Computed values

With DFT (r2SCAN), we obtain for Ti2MoAlN2 (space group Imm2, orthorhombic) (at 8 GPa) a lowest zone-center optical phonon frequency (negative if imaginary) of 147.2 cm-1.